Calculated properties

| crystal | symmetry | functional | volume [Å³/atom] |
|---|---|---|---|
| LaAgCu4 | F-43m | PET-OMat-S (machine-learned potential) | 16.3 |